Calculated properties

Formula  Case  Functional  Remark  Result
phosphosilicate glass with one P to eight Si (modelled as Si32P4O74)  reaction P=O + H2 → P(H)-OH of one molecule with one P=O bond, at one 1.45 Å bond picked for a low product, with the attacked P bonded to 4 O, and the double bond's O to 1 P  r²SCAN on r²SCAN+rVV10 geometries  barely checked against measurements; the glass is a bond-switching model; other bonds change too; probably about 0.2 eV too low, to judge by coupled cluster on molecules; the highest of 2 saddles; a higher saddle may lie on the way  relative TS energy ΔE<sub>TS</sub> (w.r.t. the gas-phase reactant and guest-free glass) 1.81 eV; activation energy relative to the molecule's lowest-energy state next to the bond 1.81 eV
amorphous La<sub>2</sub>Hf<sub>2</sub>O<sub>7</sub> network  reaction Hf-O + H2 → Hf-H + H-O of one molecule with one Hf-O bond, for one 1.98 Å Hf–O bond chosen for a low-energy transition state, attacked Hf bonded to 6 O, leaving O bonded to 1 Hf and 2 La at 106° and 128° to that bond  r²SCAN+rVV10  barely checked against measurements; a learned potential made the glass; other bonds change too; probably about 0.2 eV too low, to judge by coupled cluster on molecules; the search is unsure in glasses with a metal; the attacked bond doesn't fully break; the energy may include a settling of the glass  relative TS energy ΔE<sub>TS</sub> (w.r.t. the gas-phase reactant and guest-free glass) 0.90 eV
amorphous SiO<sub>2</sub> network averaging 1/6 OH group per Si atom (model stoichiometry Si<sub>36</sub>O<sub>75</sub>H<sub>6</sub>)  reaction Si-OH + H2S → Si-SH + H2O of one molecule with one Si-OH bond, at a representative 1.61 Å Si–O bond, with the attacked Si coordinated by 4 O, and the leaving O by 1 H and 1 Si at 120° to that bond  PBE0-D3(BJ) on r²SCAN+rVV10 geometries  barely checked against measurements; the glass is a bond-switching model; probably about 0.2 eV too low, to judge by coupled cluster on molecules  relative TS energy ΔE<sub>TS</sub> (w.r.t. the gas-phase reactant and guest-free glass) 1.57 eV; activation energy relative to the molecule's lowest-energy state next to the bond 2.06 eV
α-quartz SiO2(10-10) with 7.6 vicinal silanols per nm²  etch step (*O)2SiF2 + HF(g) + NH3(g) → (*O)SiF3 + *OH + NH3(g) (HF breaking the Si-O back bond, with NH3 as the proton's relay; once the site has reacted with 1 HF), 1.31 nm² cell  HSE06-D3(BJ)//r²SCAN+rVV10 with a ωB97M-V cluster correction  r2SCAN+rVV10 missed its lab check on barriers; a lower path may exist  energy of the transition state with respect to the infinitely separated reactants -0.47 eV; back-reaction barrier from an intermediate 0.14 eV